Crystal; Space group; Method; Result; expt.
AlZn7Cu16LaGe7S32; Cm; B3LYP; "theoretical density 4.06 g/cc; decomposition energy (negative if stable) 35 meV atom⁻¹"; -
BaPbO2 (barium lead oxide); C2/c; DFT-r2SCAN; "theoretical density 7.80 g/cc; decomposition energy (negative if stable) 57 meV atom⁻¹; crystal binding energy relative to isolated atoms 4.65 eV/atom"; -
YbBe11Se12 (ytterbium beryllium selenide); P-31m; DFT-HSE06; "theoretical density 5.28 g/cc; decomposition energy (negative if stable) 573 meV atom⁻¹"; -
ScAlF6; R-3; DFT-r2SCAN; "theoretical density 2.98 g/cc; decomposition energy (negative if stable) -5 meV atom⁻¹; crystal binding energy relative to isolated atoms 5.66 eV/atom"; -
FrRb11O12C12N12; C2; r2SCANh; "theoretical density 3.12 g/cc; decomposition energy (negative if stable) 37 meV atom⁻¹"; -
manganese orthogermanate; Pnma; r2SCAN+U; "theoretical density 4.78 g/cc; decomposition energy (negative if stable) -23 meV atom⁻¹"; density 4.79 g/cm³ (α, olivine type, X-ray density)
Sc3Ti3C5 (scandium titanium carbide); Cm; DFT-PBEsol; "theoretical density 4.16 g/cc; decomposition energy (negative if stable) 62 meV atom⁻¹; DOS at the Fermi level 0.32 per eV per atom"; -
Ir-Pt-Cu-Be compound IrPtCu2Be4; I4/mmm; DFT-r2SCAN; "theoretical density 10.99 g/cc; decomposition energy (negative if stable) 15 meV atom⁻¹; crystal binding energy relative to isolated atoms 4.93 eV/atom; DOS at the Fermi level 0.20 per eV per atom"; -
Mo2P3 (molybdenum phosphide); P-6m2; DFT-r2SCAN; "theoretical density 6.07 g/cc; decomposition energy (negative if stable) 10 meV atom⁻¹; crystal binding energy relative to isolated atoms 4.89 eV/atom; DOS at the Fermi level 0.18 per eV per atom"; -
Zn12Mg4AcNaN12; P3; HSEsol; "theoretical density 6.21 g/cc; decomposition energy (negative if stable) 49 meV atom⁻¹"; -
ordered Cs0.5K0.5Se; Pmc2_1; r2SCAN+rVV10; "theoretical density 4.05 g/cc; decomposition energy (negative if stable) 24 meV atom⁻¹; crystal binding energy relative to isolated atoms 2.89 eV/atom"; -
BaRu4Sb12 (barium ruthenium antimonide); Im-3; DFT-r2SCAN; "theoretical density 8.06 g/cc; decomposition energy (negative if stable) -25 meV atom⁻¹; crystal binding energy relative to isolated atoms 3.79 eV/atom; DOS at the Fermi level 0.38 per eV per atom"; -